First-principles data

crystal	space group	case	functional	remark	result
θ-Al2O3	C2/m	vacancy of Al, charge -1, spin 1, on the Al site with 4 O at a mean 1.77 Å, about C2h symmetry, nucleus: Al with 6 O at 1.89 to 1.96 Å, part of the defect, 3.61 Å from the atom with the most spin	HSE06	-	e²qQ/h of ²⁷Al 6.64 MHz; asymmetry parameter η 0.46; ∫(ρ↑ − ρ↓) dV over the atom's Voronoi cell -0.001 electrons
pseudomorphic Ge on Si(001)	-	Ge atom (bonded to 4 Ge at 2.42 Å; 8.0 Å into the Ge from the interface) in a stack	HSE06	one small model of the interface	IAO-derived net atomic charge q(Ge) in the ground state 0.00 e
Al₇BN₈	No. 8	substitutional Zn on the B site, ordered phase of the alloy	DD-RSH-CAM	-	minimum Zn–N interatomic distance in charge state +1 1.95 angstrom; magnitude of the Zn displacement from its lattice site for defect charge +1 0.29 angstrom; minimum Zn–N interatomic distance in charge state 0 2.00 angstrom; magnitude of the Zn displacement from its lattice site for defect charge 0 0.26 angstrom; minimum Zn–N interatomic distance in charge state -1 2.05 angstrom; magnitude of the Zn displacement from its lattice site for defect charge -1 0.06 angstrom
β-Si3N4(0001) with 6.0 NH2 and 6.0 NH per nm²	-	reaction N-SiH3* + H → N-SiH2* + H2 (hydrogen abstraction by a radical; following N-H* + SiH3(NiPr2) → N-SiH3* + HNiPr2; the grafted Si is bonded to one NH of the surface), 1.50 nm² cell	ωB97M-V//r²SCAN+rVV10	not checked against measurements; no saddle was found	effective energy barrier including the desorption step (largest climb from any state to any later state) 0.05 eV